First-principles data

DFT-HSE06 predicts that an O vacancy defect (Vac(O)) in rutile titanium dioxide in #136 (charge 0, spin 1, about C1 symmetry, nucleus: Ti with 6 O at 2.00 to 2.03 Å, with the most spin) (remark: hardly checked against measurements for such a metal; much of the isotropic part may be the PAW potential's error; the orbital term is left out, and may be large) has a ⁴⁷Ti isotropic hyperfine coupling constant of 14.9 MHz.